- amorphous SiO2 film surface with an areal OH density of 4.1/nm², reaction [C2H3O2]* + Hf(OiPr)4 → OiPr* + [C2H3O2]Hf(OiPr)3 (Hf(OiPr)4 = tetraisopropoxohafnium) at a full inhibitor layer of acetic acid (bound by AcOH + OH* → C2H3O2* + H2O; 3.4 per nm²), surface cell area 1.45 nm², p = 10 Pa: transition-state theory on optB88-vdW//r2SCAN+rVV10 (remark: not checked against measurements; an unconfirmed saddle; one patch of a glass that a learned potential made; the slab has a lower form; with estimated vibrations) log10 of the net rate per site in s⁻¹, ignoring competing reactions (150 °C) 2.4, log10 of the net rate per site in s⁻¹, ignoring competing reactions (250 °C) 3.7, log10 of the net rate per site in s⁻¹, ignoring competing reactions (350 °C) 2.5
- bare W(110), reaction [C4H11OSi]* + Hf(NMe2)4 → NMe2* + [C4H11OSi]Hf(NMe2)3* (Hf(NMe2)4 = tetrakis(dimethylamido)hafnium) at a full inhibitor layer of methoxytrimethylsilane (bound by SiMe3(OMe) → SiC4H11O* + ½ H2; 2.7 per nm²), 1.48 nm² cell, gas at 10 Pa: transition-state theory on rev-vdW-DF2//r2SCAN+rVV10 (remark: not checked against measurements; an unconfirmed saddle; the product can fall back, so it assumes a further step that takes 1 s; with estimated vibrations) log10 of the net rate per site in s⁻¹, ignoring competing reactions (150 °C) -29.6, log10 of the net rate per site in s⁻¹, ignoring competing reactions (250 °C) -27.7, log10 of the net rate per site in s⁻¹, ignoring competing reactions (350 °C) -26.4
- clean (0001) surface of ruthenium, reaction Hf(MeCp)2Me(OMe) → C14H19HfO* + H* (by C-H scission; Hf(MeCp)2Me(OMe) = methoxo(methyl)bis(methylcyclopentadienyl)hafnium) at a full inhibitor layer of (dimethylamino)trimethylsilane (bound by SiMe3(NMe2) → SiC5H14N* + ½ H2; 1.9 per nm²), less one molecule per cell,, surface cell area 1.57 nm², p = 10 Pa: transition-state theory on optB88-vdW//r2SCAN+rVV10 (remark: not checked against measurements; an unconfirmed saddle; other bonds change too; the inhibitors move aside, over an unknown barrier; with estimated vibrations) log10 of the net rate per site in s⁻¹, ignoring competing reactions (150 °C) 4.1, log10 of the net rate per site in s⁻¹, ignoring competing reactions (250 °C) 4.1, log10 of the net rate per site in s⁻¹, ignoring competing reactions (350 °C) 4.0
- amorphous HfO2 with 6.7 OH per nm², reaction [C4H4N]* + Hf(NMe2)4 → NMe2* + [C4H4N]Hf(NMe2)3 (Hf(NMe2)4 = tetrakis(dimethylamido)hafnium) at a full inhibitor layer of pyrrole (bound by pyrrole + OH* → C4H4N* + H2O; 3.3 per nm²), 1.19 nm² cell, gas at 10 Pa: transition-state theory on r2SCAN+rVV10 (remark: not checked against measurements; from a constrained structure, not a true saddle; in the adsorbed product the ligand only bridges to the surface; one patch of a glass that a learned potential made; other bonds change too; the constraint may raise the top; with estimated vibrations) log10 of the net rate per site in s⁻¹, ignoring competing reactions (150 °C) -14.4, log10 of the net rate per site in s⁻¹, ignoring competing reactions (250 °C) -13.1, log10 of the net rate per site in s⁻¹, ignoring competing reactions (350 °C) -12.2
- amorphous Al2O3 film surface with an areal OH density of 7.2/nm², reaction O-H* + Hf(NMe2)4 → O-Hf(NMe2)3* + HNMe2 (Hf(NMe2)4 = tetrakis(dimethylamido)hafnium) at a full inhibitor layer of aniline (bound by aniline + OH* → C6H6N* + H2O; 4.5 per nm²), less one molecule per cell,, surface cell area 1.11 nm², p = 10 Pa: transition-state theory on optB88-vdW//r2SCAN+rVV10 (remark: not checked against measurements; from a constrained structure, not a true saddle; one patch of a glass that a learned potential made; the final products' energy is unknown; the slab has a lower form; with estimated vibrations) log10 of the net rate per site in s⁻¹, ignoring competing reactions (150 °C) -50.9, log10 of the net rate per site in s⁻¹, ignoring competing reactions (250 °C) -42.4, log10 of the net rate per site in s⁻¹, ignoring competing reactions (350 °C) -36.6
- clean (111) surface of copper, reaction Hf(NMe2)4 → C8H23HfN4* + H* (by C-H scission; Hf(NMe2)4 = tetrakis(dimethylamido)hafnium) at a full inhibitor layer of pivalic acid (bound by tBuCOOH → C5H9O2* + ½ H2; 3.4 per nm²), surface cell area 1.48 nm², p = 10 Pa: transition-state theory on r2SCAN+rVV10 (remark: not checked against measurements; a product has no bond to the surface, and might desorb; assumes that the H is carried off; the inhibitors move aside, over an unknown barrier; with estimated vibrations) log10 of the net rate per site in s⁻¹, ignoring competing reactions (150 °C) -17.3, log10 of the net rate per site in s⁻¹, ignoring competing reactions (250 °C) -15.0, log10 of the net rate per site in s⁻¹, ignoring competing reactions (350 °C) -13.4
- Si(100)-2×1:H, with a single H on every dimer atom, reaction [C4H9O3P]H* + MoCl5 → [C4H9O3P]MoCl4* + HCl at a full inhibitor layer of butylphosphonic acid (bound by BuPO3H2 + H* → PC4H10O3* + H2; 5.1 per nm²), surface cell area 1.18 nm², p = 10 Pa: transition-state theory on r2SCAN+rVV10 (remark: not checked against measurements; a chelated product may be lower; from a constrained structure, not a true saddle; its electronic state is in doubt; the separated products may be too high; the true top may be higher; with estimated vibrations) log10 of the net rate per site in s⁻¹, ignoring competing reactions (250 °C) -14.6, log10 of the net rate per site in s⁻¹, ignoring competing reactions (400 °C) -11.4, log10 of the net rate per site in s⁻¹, ignoring competing reactions (550 °C) -9.3
- bare TiN(100), reaction [C5H7O2]* + RuCp2 → C5H5* + [C5H7O2]Ru(C5H5)* (RuCp2 = bis(cyclopentadienyl)ruthenium) at a full inhibitor layer of acetylacetone (enol) (bound by Hacac → C5H7O2* + ½ H2; 3.4 per nm²), 1.78 nm² cell, gas at 10 Pa: transition-state theory on r2SCAN+rVV10 (remark: not checked against measurements; from a constrained structure, not a true saddle; the final products' energy is unknown; with estimated vibrations) log10 of the net rate per site in s⁻¹, ignoring competing reactions (150 °C) -64.5, log10 of the net rate per site in s⁻¹, ignoring competing reactions (250 °C) -52.1, log10 of the net rate per site in s⁻¹, ignoring competing reactions (350 °C) -43.6
- amorphous Si3N4, surface groups: 4.3 NH2/nm² + 4.3 NH/nm², reaction N-H* + Ru(tmm)(CO)3 → N-Ru(CO)3(tmm·H)* (Ru(tmm)(CO)3 = tricarbonyl(trimethylenemethane)ruthenium) at a full inhibitor layer of methanesulfonic acid (bound by MeSO3H + NH2* → CH3SO3* + NH3; 3.4 per nm²), less one molecule per cell,, surface cell area 1.16 nm², p = 10 Pa: transition-state theory on rev-vdW-DF2//r2SCAN+rVV10 (remark: not checked against measurements; its edge-sharing tetrahedra may be unusually reactive; one patch of a glass that a learned potential made; the product can fall back, so it assumes a further step that takes 1 s; the slab has a lower form; with estimated vibrations) log10 of the net rate per site in s⁻¹, ignoring competing reactions (150 °C) -24.7, log10 of the net rate per site in s⁻¹, ignoring competing reactions (250 °C) -22.6, log10 of the net rate per site in s⁻¹, ignoring competing reactions (350 °C) -21.1
- amorphous TiO2 with 4.1 OH per nm², reaction O-H* + SiMe2(NMe2)2 → O-SiMe2(NMe2)* + HNMe2 (SiMe2(NMe2)2 = bis(dimethylamino)dimethylsilane), 1.46 nm² cell, gas at 10 Pa: transition-state theory on rev-vdW-DF2//r2SCAN+rVV10 (remark: this method missed its lab check on sticking probabilities; one patch of a glass that a learned potential made; the saddle may be that of another motion) log10 of the net rate per site in s⁻¹, ignoring competing reactions (150 °C) 2.1, log10 of the net rate per site in s⁻¹, ignoring competing reactions (250 °C) 0.7, log10 of the net rate per site in s⁻¹, ignoring competing reactions (350 °C) -0.2, log10 of the net rate per site in s⁻¹, ignoring competing reactions (450 °C) -0.9